Calculated properties

Calculations on the etch step (*O)3SiF + HF(g) → (*O)2SiF2 + *OH (HF breaking the Si-O back bond, with a neighbouring group of the surface as the proton's relay) on α-cristobalite SiO2(101) with 4.9 single silanols per nm² (1.63 nm² cell) with ωB97M-V//r2SCAN+rVV10 (remark: not checked against measurements) yield an adsorption energy before reaction (negative if bound) of -0.61 eV, a reaction energy (from the separated reactants to the product) of 0.28 eV and a reaction energy (from the separated reactants to the product, at the best site found) of -0.41 eV. Calculations on the reaction H(g) + Cl* → HCl(g) (abstraction by a radical) at a surface Si atom on Cl-covered Si(001)-2×1, strained by +3.0% in its plane (2.51 nm² cell) with HSE06-D3(BJ)//r2SCAN+rVV10 (remark: not checked against measurements) yield an adsorption energy before reaction (negative if bound) of -0.02 eV, a reaction energy (from the separated reactants to the separated products) of -0.34 eV, a reaction energy (from the separated reactants to the adsorbed products, before desorption) of -0.60 eV and a desorption energy of the gaseous product of 0.26 eV.